DFT results

- In-Ga-O in the amorphous phase (In:Ga at. ratio 1:5), O atom (bonded to 1 In and 2 Ga at 1.81 to 2.08 Å), melt-quench model no. 8, without defects: DFT-r2SCAN (remark: such values missed their lab check; a learned potential made the glass) ¹⁷O C_Q 6.08 MHz, asymmetry ηQ of the quadrupole coupling tensor 0.69
- amorphous Ga-Zn oxide (Ga:Zn = 2:1), O atom (bonded to 2 Ga and 1 Zn at 1.85 to 1.98 Å), defect-free, quenched sample 8: HSE06 on r2SCAN geometries (remark: such values missed their lab check; a learned potential made the glass) ¹⁷O C_Q 4.30 MHz
- a-InGaZnO4 obtained at a quenching rate of 3 K ps⁻¹, O atom (neighbours Ga at 1.84 Å (which has 4 O), Zn at 1.94 Å (3 O), In at 2.19 Å (5 O), In at 2.50 Å (5 O); H at 2.25 Å; 2.25 Å from the defect) at an O vacancy holding one H (charge -1; as H on metal; the missing O was bonded to 2 In and 1 Zn; nearest metals In at 1.8 Å, In at 1.9 Å, Zn at 2.2 Å, Ga at 3.3 Å and Zn at 3.5 Å): LAK on r2SCAN geometries (remark: such values missed their lab check; a learned potential made the glass; it may ionize in a larger cell; metals trap two of the electrons, and in HSE06 such forms are almost never as stable as charge +1) ¹⁷O C_Q 1.99 MHz, asymmetry ηQ of the quadrupole coupling tensor 0.89
- In-Ga-O in the amorphous phase (In:Ga at. ratio 1:1), O atom (bonded to 3 Ga; 2.49 Å from the defect) at interstitial H (charge -1; as H on metal; nearest metals Ga at 1.7 Å, In at 1.9 Å, Ga at 2.9 Å, Ga at 3.0 Å and In at 3.5 Å): LAK on r2SCAN geometries (remark: such values missed their lab check; a learned potential made the glass; usually not the lowest form at this charge) ¹⁷O C_Q 4.45 MHz
- amorphous In-Ga oxide (In:Ga = 2:1), O atom (bonded to 2 In and 1 Ga at 1.85 to 2.14 Å), defect-free, quenched sample 5: HSE06 on r2SCAN geometries (remark: such values missed their lab check; a learned potential made the glass) ¹⁷O C_Q 5.73 MHz
- amorphous multicomponent oxide with In, Ga and Zn cations in a mole ratio of 5:1:6, O atom (bonded to 1 In and 3 Zn at 1.95 to 2.35 Å), melt-quench model no. 7, without defects: HSE06 on r2SCAN geometries (remark: such values missed their lab check; a learned potential made the glass) ¹⁷O C_Q 3.99 MHz
- amorphous multicomponent oxide with In, Ga and Zn cations in a mole ratio of 1:4:1, O atom (bonded to 2 Ga and 1 Zn at 1.82 to 2.08 Å), melt-quench model no. 8, without defects: DFT-r2SCAN (remark: such values missed their lab check; a learned potential made the glass; the sign means little, as η is near 1) ¹⁷O C_Q 3.81 MHz, asymmetry ηQ of the quadrupole coupling tensor 1
- amorphous multicomponent oxide with In, Ga and Zn cations in a mole ratio of 2:3:1, O atom (bonded to 3 Ga at 1.85 to 2.02 Å), melt-quench model no. 8, without defects: DFT-r2SCAN (remark: such values missed their lab check; a learned potential made the glass) ¹⁷O C_Q 3.40 MHz, asymmetry ηQ of the quadrupole coupling tensor 0.86